{"compound": "orthorhombic HfMoO₄", "space_group": "#65", "method": "r2SCAN0", "computed minimum direct band gap [eV]": 2.55, "density [g/cm^3]": 7.87, "energy relative to competing phases [meV/atom]": 55}
{"compound": "tetragonal MgGa₂GeN₄", "space_group": "#121", "method": "HSE06", "computed minimum direct band gap [eV]": 3.47}
{"compound": "hexagonal ErGaO₃", "space_group": "#185", "method": "HSE06", "remark": "4f levels left out", "computed minimum direct band gap [eV]": 4.78}
{"compound": "orthorhombic Na₂PdS₂", "space_group": "#36", "method": "HSE06+D3", "computed minimum direct band gap [eV]": 2.68, "density [g/cm^3]": 3.87, "energy relative to competing phases [meV/atom]": -33}
{"compound": "cubic In₂V₂O₇", "space_group": "#227", "method": "HSE06", "computed minimum direct band gap [eV]": 2.64, "density [g/cm^3]": 6.24, "energy relative to competing phases [meV/atom]": 91}
{"compound": "ZnBe3O4", "space_group": "I-42m", "method": "HSE06", "computed minimum direct band gap [eV]": 6.37}
{"compound": "rhombohedral Zn₃Al₂Se₆", "space_group": "#146", "method": "HSE06", "computed minimum direct band gap [eV]": 2.85, "computed energy gap including spin-orbit interaction [eV]": 2.77}
{"compound": "orthorhombic Na₂CaI₄", "space_group": "#65", "method": "HSE06", "computed minimum direct band gap [eV]": 4.96, "computed energy gap including spin-orbit interaction [eV]": 4.60}
{"compound": "monoclinic Mg₃Te₂Se", "space_group": "#9", "method": "HSE06", "computed minimum direct band gap [eV]": 3.15}
{"compound": "(NH4)2(HSO4)(H2PO4)", "space_group": "P21", "method": "HSE06", "computed minimum direct band gap [eV]": 7.22}
{"compound": "monoclinic Ag₂In₂SeS₃", "space_group": "#5", "method": "HSE06", "computed minimum direct band gap [eV]": 1.34}
{"compound": "tetragonal Cu₂GaAlS₄", "space_group": "#82", "method": "HSE06", "computed minimum direct band gap [eV]": 2.61, "density [g/cm^3]": 3.88, "energy relative to competing phases [meV/atom]": 1}
{"compound": "antifluorite lithium telluride", "method": "HSE06", "computed minimum direct band gap [eV]": 4.04}
{"compound": "Sr2ScSbO6", "space_group": "P21/c", "method": "HSE06", "computed minimum direct band gap [eV]": 5.71}
{"compound": "tetragonal CsK₂CoO₂", "space_group": "#139", "method": "HSE06", "computed minimum direct band gap [eV]": 2.61}
{"compound": "monoclinic Y(OH)₂Cl", "space_group": "#11", "method": "HSE06", "computed minimum direct band gap [eV]": 6.20}